Computed values

compound	space group	system	functional	result
manganese selenide	P-3m1	under biaxial strain of +2% in the (0001) plane	mTASK	maximum atom-resolved spin moment 4.556 μ_B
Nb3TiGe2Sn2	P3m1	-	r2SCAN	volume per atom 20 Å³ per atom
NbMo2CrN4	P3m1	P3m1 site ordering, fraction of unlike pairs = 14%	r2SCAN	theoretical energy gap 0.0 eV
C16H12N8Se2	P-1	P = 4.5 GPa	HSE06+D3	theoretical energy gap 2.7 eV